zinc mercury telluride (ZnHg5Te6) (I222) was studied in PBEsol+D3(BJ) (remark: doubtful: it includes the strain energy of another functional's geometry), where its ΔH_mix relative to ZnTe (P6422) and HgTe (P6422) equals 6.173 meV/atom.